First-principles data

| compound | space group | system | method | remark | electron band mass [mₑ] |
|---|---|---|---|---|---|
| ZnCdSn2O6 | R32, no. 155 | - | PBEsol | - | 0.13 |
| RbBaBr3 | Pmmn, no. 59 | - | r2SCAN+rVV10 | - | 0.61 |
| germanium(II) selenide | R-3m, no. 166 | 2D form, 2 ML | TPSS | doubtful | 0.14 |
| Cu4Mg2SiGeSe4S4 | Amm2, no. 38 | - | r2SCAN | - | 0.24 |